{"formula": "Au8CuGe2", "sg": "C2/m", "xc": "PBEsol", "lattice constant a [Å]": 7.981, "lattice constant b [Å]": 10.64, "lattice constant c [Å]": 4.865, "density [g/cm³]": 15.84, "mean distance to the nearest neighbour [Å]": 2.731, "β of the conventional cell [°]": 115.1}
{"formula": "Co3Ni3Cu", "sg": "P6_3/m", "case": "zinc dopant on a nickel site (Zn(Ni)), substituted fraction x = 1/12", "xc": "r2SCAN", "lattice constant a [Å]": 6.577, "lattice constant c [Å]": 4.050, "mean distance from the doped site to its 12 nearest neighbours [Å]": 2.510, "change in volume per atom [%]": 0.759}
{"formula": "Ba4SbTe2Cl", "sg": "I4/mmm", "case": "fluorine dopant on a chlorine site (F(Cl)), substituted fraction x = 1/5", "xc": "r2SCAN", "lattice constant a [Å]": 6.981, "lattice constant c [Å]": 14.04, "change in volume per atom [%]": 0.409}
{"formula": "Zr4GaGe7", "sg": "C2", "case": "hafnium dopant on a zirconium site (Hf(Zr)) (next to 10 Ge), substituted fraction x = 1/16", "xc": "r2SCAN", "lattice constant a [Å]": 5.367, "lattice constant b [Å]": 5.365, "lattice constant c [Å]": 15.33, "mean distance from the doped site to its 10 nearest neighbours [Å]": 2.896, "change in volume per atom [%]": -0.139}
{"formula": "D024 TiPd3", "sg": "P63/mmc", "case": "Ba substituting for Ti (site 2 of 2), 1 in 12", "xc": "PBEsol", "lattice constant a [Å]": 5.522, "lattice constant c [Å]": 8.968, "mean distance from the doped site to its 12 nearest neighbours [Å]": 2.891, "change in volume per atom [%]": 2.325}
{"formula": "Sr3Ca2Sb3", "sg": "P6_3/mcm", "xc": "r2SCAN", "lattice constant a [Å]": 9.424, "lattice constant c [Å]": 7.145}
{"formula": "ScPtNiGa", "sg": "P63mc", "xc": "r2SCAN", "lattice constant a [Å]": 4.176, "lattice constant c [Å]": 8.313, "density [g/cm³]": 9.744, "mean distance to the nearest neighbour [Å]": 2.570, "shortest distance between two atoms [Å]": 2.488}
{"formula": "Hf5Ge3", "sg": "P6_3/mcm", "case": "ruthenium dopant on a hafnium site (Ru(Hf)) (15-fold site), substituted fraction x = 1/20", "xc": "r2SCAN", "lattice constant a [Å]": 7.943, "lattice constant c [Å]": 5.523, "mean distance from the doped site to its 15 nearest neighbours [Å]": 3.173, "change in volume per atom [%]": -1.113}
{"formula": "Rh5Pt", "sg": "P-62m", "xc": "r2SCAN", "lattice constant a [Å]": 4.690, "lattice constant c [Å]": 4.421}
{"formula": "orthorhombic SiS2", "sg": "Ibam", "case": "Ir substituting for Si, 1 in 16", "xc": "r2SCAN+rVV10", "lattice constant a [Å]": 5.497, "lattice constant b [Å]": 9.541, "lattice constant c [Å]": 5.610, "mean distance from the doped site to its 4 nearest neighbours [Å]": 2.232, "change in volume per atom [%]": 0.815}
{"formula": "niobium digermanide", "sg": "P3_212", "case": "zinc dopant on a germanium site (Zn(Ge)), substituted fraction x = 1/18", "xc": "r2SCAN", "lattice constant a [Å]": 4.970, "lattice constant c [Å]": 6.791, "mean distance from the doped site to its 10 nearest neighbours [Å]": 2.786, "change in volume per atom [%]": -0.151}
{"formula": "In4Al3P6As", "sg": "R3m", "xc": "r2SCAN", "lattice constant a [Å]": 4.065, "lattice constant c [Å]": 69.85}
{"formula": "nickel orthosilicate", "sg": "Fd-3m", "case": "fluorine dopant on an oxygen site (F(O)), substituted fraction x = 1/16", "xc": "r2SCAN", "lattice constant a [Å]": 8.101, "mean distance from the doped site to its nearest neighbour [Å]": 1.595, "change in volume per atom [%]": 2.056}
{"formula": "Y4As3Te", "sg": "P6_3/mmc", "xc": "r2SCAN", "lattice constant a [Å]": 4.164, "lattice constant c [Å]": 27.54}
{"formula": "V2CrB6", "sg": "P6/mmm", "xc": "PBEsol", "lattice constant a [Å]": 5.138, "lattice constant c [Å]": 2.988, "density [g/cm³]": 5.317, "mean distance to the nearest neighbour [Å]": 1.895, "shortest distance between two atoms [Å]": 1.707}
{"formula": "GaAl3PSb3", "sg": "Amm2", "case": "selenium dopant on a phosphorus site (Se(P)), substituted fraction x = 1/4", "xc": "r2SCAN", "lattice constant a [Å]": 4.287, "lattice constant b [Å]": 8.504, "lattice constant c [Å]": 11.94, "mean distance from the doped site to its 4 nearest neighbours [Å]": 2.636, "change in volume per atom [%]": 1.280}